Calculated properties

With r²SCAN+rVV10 with HSE06 band edges, we obtain for TiN(100) [Fm-3m] on a MgTa2O6(100) [P42/mnm] substrate (remark: this method failed a lab check: a barrier's change between two metals on one substrate) a Schottky barrier Φn of 0.273 eV and a Schottky barrier Φp of 4.17 eV.
Calculations on C2/m CuAl(11-2) on I-42d SiO2(100) with r²SCAN+rVV10 with HSE06 band edges (remark: this method failed a lab check: a barrier's change between two metals on one substrate) yield a Schottky barrier Φn of 3.06 eV and a Schottky barrier Φp of 4.77 eV.
With r²SCAN+rVV10 with HSE06 band edges, we obtain for the single-layer MoSe2/Ni(111) interface (remark: this method failed a lab check: a barrier's change between two contacts, against spectra) a Schottky barrier Φn of 0.796 eV and a Schottky barrier Φp of 1.01 eV.
Calculations on CoAl(110) [Pm-3m] on a K3P(10-10) [P63/mmc] substrate with r²SCAN+rVV10 with HSE06 band edges (remark: this method failed a lab check: a barrier's change between two metals on one substrate) yield a Schottky barrier Φn of 0.473 eV and a Schottky barrier Φp of 0.400 eV.
Calculations on P213 CoSi(100) on Pnma BaBr2(100) with r²SCAN+rVV10 with HSE06 band edges (remark: this method failed a lab check: a barrier's change between two metals on one substrate) yield a Schottky barrier Φn of 2.34 eV and a Schottky barrier Φp of 2.85 eV.
With r²SCAN+rVV10 with HSE06 band edges, we obtain for Ag(111) on top of BaWO4(001) (scheelite type) a Schottky barrier Φn of 2.13 eV.
Calculations on a ZrSi2 contact on AlGaAs2(110) with r²SCAN with HSE06 band edges (remark: this method failed a lab check: a barrier's change between two contacts on one III–V crystal; this method failed a lab check: a barrier's change between two nitrides or other such compounds on Si or Ge) yield a Schottky barrier Φn of 0.810 eV and a Schottky barrier Φp of 0.929 eV.
Calculations on P-6m2 WC(10-11) on Ia-3 AgSbF6(110) with r²SCAN+rVV10 with HSE06 band edges (remark: this method failed a lab check: a barrier's change between two metals on one substrate) yield a Schottky barrier Φn of 0.587 eV and a Schottky barrier Φp of 2.75 eV.
Calculations on YB6(111) [Pm-3m] on a BaMg2As2(0001) [P-3m1] substrate with r²SCAN+rVV10 with HSE06 band edges (remark: this method failed a lab check: a barrier's change between two metals on one substrate) yield a Schottky barrier Φn of 0.484 eV and a Schottky barrier Φp of 1.09 eV.
With r²SCAN with hybrid band edges, we obtain for amorphous Al0.5Si0.5O0.7N0.7 on GaN (remark: a learned potential made the glass; this method failed a lab check: barrier for electrons) a conduction band offset (barrier for electrons) of 2.63 eV.
Calculations on PdCoO2(01-12) [R-3m] on a Rb2Se3(110) [Cmc21] substrate with r²SCAN+rVV10 with HSE06 band edges (remark: this method failed a lab check: a barrier's change between two metals on one substrate) yield a Schottky barrier Φn of 0.680 eV and a Schottky barrier Φp of 0.864 eV.
With r²SCAN+rVV10 with HSE06 band edges, we obtain for W2B(101) [I4/mcm] on a Ba2ZnSb2(110) [Ibam] substrate (remark: this method failed a lab check: a barrier's change between two metals on one substrate) a Schottky barrier Φn of 0.335 eV and a Schottky barrier Φp of 0.280 eV.
Calculations on YIr2(100) [Fd-3m] on a Sr3Ti2O7(001) [I4/mmm] substrate with r²SCAN+rVV10 with HSE06 band edges (remark: this method failed a lab check: a barrier's change between two metals on one substrate) yield a Schottky barrier Φn of 0.168 eV and a Schottky barrier Φp of 3.28 eV.
With r²SCAN+rVV10 with HSE06 band edges, we obtain for Im-3m Na(100) on P42/mnm GeO2(100), fit 2 (remark: this method failed a lab check: a barrier's change between two metals on one substrate) a Schottky barrier Φn of -0.437 eV and a Schottky barrier Φp of 4.19 eV.
Calculations on Au(100) [Fm-3m] on a KNdTe2(10-11) [R-3m] substrate, coincidence cell 2 with r²SCAN+rVV10 with HSE06 band edges (remark: this method failed a lab check: a barrier's change between two metals on one substrate; 4f levels left out) yield a Schottky barrier Φn of 0.837 eV and a Schottky barrier Φp of 0.752 eV.
Calculations on Au(111) [Fm-3m] on a Ca2Ge(011) [Pnma] substrate, coincidence cell 2 with r²SCAN+rVV10 with HSE06 band edges (remark: this method failed a lab check: a barrier's change between two metals on one substrate) yield a Schottky barrier Φn of 0.835 eV and a Schottky barrier Φp of -0.140 eV.
Calculations on Mg(0001) [P63/mmc] on a SnS2(0001) [P-3m1] substrate with r²SCAN+rVV10 with HSE06 band edges (remark: this method failed a lab check: a barrier's change between two metals on one substrate) yield a Schottky barrier Φn of 0.242 eV and a Schottky barrier Φp of 2.04 eV.
Calculations on an IrSi contact on ZnS(001) with r²SCAN with HSE06 band edges (remark: this method failed a lab check: a barrier's change between two contacts on one III–V crystal; this method failed a lab check: a barrier's change between two nitrides or other such compounds on Si or Ge) yield a Schottky barrier Φn of 1.50 eV and a Schottky barrier Φp of 1.86 eV.
Calculations on the single-layer WSi2N4/NbS2 interface with r²SCAN+rVV10 with HSE06 band edges (remark: this method failed a lab check: a barrier's change between two contacts, against spectra) yield a Schottky barrier Φn of 2.38 eV and a Schottky barrier Φp of 0.317 eV.
Calculations on Ni(111) [Fm-3m] on a SnNb2O6(001) [C2/c] substrate with r²SCAN+rVV10 with HSE06 band edges (remark: this method failed a lab check: a barrier's change between two metals on one substrate) yield a Schottky barrier Φn of 0.610 eV and a Schottky barrier Φp of 1.87 eV.
Calculations on ZrN(100) [Fm-3m] on a Ga2O3(01-12) [R-3c] substrate with r²SCAN+rVV10 with HSE06 band edges (remark: this method failed a lab check: a barrier's change between two metals on one substrate) yield a Schottky barrier Φn of 0.0863 eV and a Schottky barrier Φp of 4.55 eV.
Calculations on Fm-3m YB12(100) on Pnma YScO3(100) with r²SCAN+rVV10 with HSE06 band edges (remark: this method failed a lab check: a barrier's change between two metals on one substrate) yield a Schottky barrier Φn of 2.36 eV and a Schottky barrier Φp of 3.95 eV.
With r²SCAN with HSE06 band edges, we obtain for a LaSi2 contact on InAs(110) (remark: this method failed a lab check: a barrier's change between two contacts on one III–V crystal; this method failed a lab check: a barrier's change between two nitrides or other such compounds on Si or Ge) a Schottky barrier Φn of -0.339 eV and a Schottky barrier Φp of 0.588 eV.
With r²SCAN+rVV10 with HSE06 band edges, we obtain for Fm-3m LaBi(100) on P-4m2 CdZnTe2(100) [zincblende (110)] (remark: this method failed a lab check: a barrier's change between two metals on one substrate) a Schottky barrier Φn of 0.715 eV and a Schottky barrier Φp of 0.815 eV.